Calculated properties

DFT-r2SCAN gives hexagonal Mn2Pa (space group P63/mmc, #194) a bulk modulus of 72 GPa.

Boltzmann equation in r2SCAN+U gives tetragonal Cu3KO4 (space group P4/mmm, #123) (temperature: 300) a mean width of the phonons, as a share of their frequency, in r2SCAN+U at 300 K of 3.8 % and a share of the lattice thermal conductivity that is tunnelling between modes at 300 K by the Boltzmann equation in r2SCAN+U of 7.55 %.

Boltzmann equation in r2SCAN gives orthorhombic Y2O2(CO3) (yttrium dioxycarbonate) (space group Cmcm, #63) (temperature: 300) a mean lattice thermal conductivity at 300 K by the Boltzmann equation in r2SCAN of 3.52 W/(m K), a lattice thermal conductivity in r2SCAN at 300 K in the worst direction of 3.10 W/(m K), a ratio of the best direction's lattice thermal conductivity to the worst's at 300 K by the Boltzmann equation in r2SCAN of 1.24, a mean width of the phonons, as a share of their frequency, at 300 K by the Boltzmann equation in r2SCAN of 5.03 % and a share of the lattice thermal conductivity that is tunnelling between modes at 300 K by the Boltzmann equation in r2SCAN of 11.83 %.

Eliashberg theory (on r2SCAN's linear response, with PBEsol's spin-orbit correction) predicts that Heusler SnNi2Sc has a product of λ and the phonons' mean square energy in r2SCAN, with any correction for spin-orbit coupling of 91 meV² and a logarithmic mean energy of the phonons that couple in r2SCAN, with any correction for spin-orbit coupling of 11.9 meV.